DFT results

1. bare CoSi2(111), ending in a Si-Co-Si trilayer, surface Co atom (bonded to 7 Si, and to Si of the adsorbate; 0.5 Å below the adsorbate-free surface's top heavy atom; one of 2 alike) beside reacted trisilylamine (split into H7NSi3 (on Co and Si), H (on Co) and H (on Co and Si)), coverage 0.91 per nm²: r2SCAN+rVV10 (remark: other products may be lower) shortest bond length Co-Si 2.23 Å, longest bond length Co-Si 2.42 Å, bond length Co-Si (to the adsorbate) 2.26 Å